Simulation summary

With transition-state theory on r2SCAN+rVV10, we obtain for the reaction Ru(tmm)(CO)3 → Ru(tmm)(CO)2* + CO (Ru(tmm)(CO)3 = tricarbonyl(trimethylenemethane)ruthenium) at a full inhibitor layer of (tert-butyl)(dimethylamino)dimethylsilane (bound by SiMe2(tBu)(NMe2) + H* → SiC6H15* + C2H7N; 2.1 per nm²), less one molecule per cell, on a-SiO2 slab with 4.1 surface OH per nm² (in-plane cell area 1.45 nm², pressure of the gas 10 Pa) (remark: not checked against measurements; one patch of a glass that a learned potential made; the slab has a lower form; with estimated vibrations) a log10 of the site-normalized net reaction rate in s⁻¹ at 150 °C, with competing channels neglected of -15.7, a log10 of the site-normalized net reaction rate in s⁻¹ at 250 °C, with competing channels neglected of -13.0 and a log10 of the site-normalized net reaction rate in s⁻¹ at 350 °C, with competing channels neglected of -11.2.
Calculations on the reaction N-H* + MoO2Cl2 → N-MoO2Cl* + HCl at a full inhibitor layer of butylamine (bound by BuNH2 → C4H11N*; 1.7 per nm²), less one molecule per cell, on amorphous Si3N4 with 4.3 NH2 and 4.3 NH per nm² (1.16 nm² cell, gas at 10 Pa) with transition-state theory on optB88-vdW//r2SCAN+rVV10 (remark: not checked against measurements; from a constrained structure, not a true saddle; its edge-sharing tetrahedra may be unusually reactive; one patch of a glass that a learned potential made; the products lie above the transition state; the slab has a lower form; with estimated vibrations) yield a log10 of the site-normalized net reaction rate in s⁻¹ at 250 °C, with competing channels neglected of 4.2, a log10 of the site-normalized net reaction rate in s⁻¹ at 400 °C, with competing channels neglected of 4.2 and a log10 of the site-normalized net reaction rate in s⁻¹ at 550 °C, with competing channels neglected of 4.1.
With transition-state theory on optB88-vdW//r2SCAN+rVV10, we obtain for the reaction [C2H3O2]* + Ru(C6H6)(chd) → [C2H3O2]Ru(C6H6)* + chd (Ru(C6H6)(chd) = (benzene)(1,3-cyclohexadiene)ruthenium) at a full inhibitor layer of acetic acid (bound by AcOH → C2H3O2* + ½ H2; 7.6 per nm²), less one molecule per cell, on Ru (0001), bare (in-plane cell area 1.57 nm², pressure of the gas 10 Pa) (remark: not checked against measurements; from a constrained structure, not a true saddle; with estimated vibrations) a log10 of the site-normalized net reaction rate in s⁻¹ at 150 °C, with competing channels neglected of -26.7, a log10 of the site-normalized net reaction rate in s⁻¹ at 250 °C, with competing channels neglected of -21.3 and a log10 of the site-normalized net reaction rate in s⁻¹ at 350 °C, with competing channels neglected of -17.6.
With transition-state theory on HSE06-D3(BJ)//r2SCAN+rVV10, we obtain for the reaction [C3H7O]* + Mo(CO)6 → [C3H7O]Mo(CO)5* + CO at a full inhibitor layer of isopropanol (bound by iPrOH + OH* → C3H7O* + H2O; 3.6 per nm²), less one molecule per cell, on a-Al2O3 slab with 7.2 surface OH per nm² (in-plane cell area 1.11 nm², pressure of the gas 10 Pa) (remark: not checked against measurements; one patch of a glass that a learned potential made; the slab has a lower form; with estimated vibrations) a log10 of the site-normalized net reaction rate in s⁻¹ at 150 °C, with competing channels neglected of -9.4, a log10 of the site-normalized net reaction rate in s⁻¹ at 250 °C, with competing channels neglected of -7.6 and a log10 of the site-normalized net reaction rate in s⁻¹ at 350 °C, with competing channels neglected of -6.4.
With transition-state theory on rev-vdW-DF2//r2SCAN+rVV10, we obtain for the reaction MoF6 → MoF5* + F* at a full inhibitor layer of trimethoxy(propyl)silane (bound by Si(nPr)(OMe)3 → SiC5H13O2* + CH2O* + ½ H2; 2.0 per nm²), less one molecule per cell, on bare W(110) (1.48 nm² cell, gas at 10 Pa) (remark: not checked against measurements; from a constrained structure, not a true saddle; other bonds change too; the reference layer relaxed to a lower form; with estimated vibrations) a log10 of the site-normalized net reaction rate in s⁻¹ at 250 °C, with competing channels neglected of 4.2, a log10 of the site-normalized net reaction rate in s⁻¹ at 400 °C, with competing channels neglected of 4.1 and a log10 of the site-normalized net reaction rate in s⁻¹ at 550 °C, with competing channels neglected of 4.1.
Calculations on the reaction O-H* + MoF6 → O-MoF5* + HF (with that O pulled off the surface) on amorphous HfO2 with 6.7 OH per nm² (1.19 nm² cell, gas at 10 Pa) with transition-state theory on r2SCAN+rVV10 (remark: this method missed its lab check on sticking probabilities; a higher saddle may lie on the way; a lower path may exist; includes a rearrangement of the surface; one patch of a glass that a learned potential made; other bonds change too; with estimated vibrations) yield a log10 of the site-normalized net reaction rate in s⁻¹ at 150 °C, with competing channels neglected of 0.6, a log10 of the site-normalized net reaction rate in s⁻¹ at 250 °C, with competing channels neglected of 2.9, a log10 of the site-normalized net reaction rate in s⁻¹ at 350 °C, with competing channels neglected of 4.0 and a log10 of the site-normalized net reaction rate in s⁻¹ at 450 °C, with competing channels neglected of 4.1.